Formula	Symmetry	System	Functional	E_vac − E_F [eV]	experimental value
CoTe3	Pnnm	(001) surface, no spin	r2SCAN+rVV10	4.78	-
TaAlSi	Fdd2	(010) facet	DFT-r2SCAN	3.90	-
Ni3CoTe8	Pmma	(011) facet, without spin polarization	DFT-r2SCAN	4.83	-
Ni2Cu2Zn3Ge	Pn-3m	(211) facet, without spin polarization	DFT-r2SCAN	4.55	-
BaCuGe	C2/m	(010) surface	DFT-r2SCAN	1.68	-
MgAl3SnN5	I-4	(100) facet	DFT-r2SCAN	5.17	-
Ti3N2Cl2	R-3m	(0001) facet	DFT-r2SCAN	4.23	-
HfWC2	I41/amd	(100) facet	DFT-r2SCAN	3.45	-
VWC2	P63/mmc	(10-10) facet	DFT-r2SCAN	4.46	-
Hf3GeSi5	Cmcm	(001) facet	DFT-PBEsol	4.27	-
Pd2GaSn3	Pcca	(120) facet	DFT-r2SCAN	4.37	-
Hf9W4Se	P63/mmc	(11-20) facet	DFT-r2SCAN	3.34	-
CaAlC	R-3m	(0001) facet	r2SCAN+rVV10	4.01	-
PaPd6Sn	Fm-3m	(110) facet	DFT-r2SCAN	4.04	-
CsHfTe2	R-3m	(11-23) facet	r2SCAN+rVV10	2.05	-
NdAcON	P4/mmm	(210) surface	DFT-r2SCAN	2.48	-
Mo3NH3	P-3m1	(0001) facet	DFT-r2SCAN	4.11	-
ScNiAl	Cmcm	(011) facet, without spin polarization	DFT-r2SCAN	3.35	-
PtSbI	Pmmn	(001) facet	r2SCAN+D3	5.30	-
Cu4S3	R-3m	(01-18) facet	DFT-r2SCAN	5.69	-
fluorite-type CoSi2	Fm-3m	(111) surface, no spin	DFT-r2SCAN	5.24	CoSi2 (Fm-3m): work function 4.4 eV
Zr6N5	C2/m	(131) facet	DFT-r2SCAN	2.59	-
Ni3Sn	Pmmn	(010) facet, without spin polarization	DFT-r2SCAN	4.79	-
Sc2OsGa	Fm-3m	(210) facet	DFT-r2SCAN	3.69	-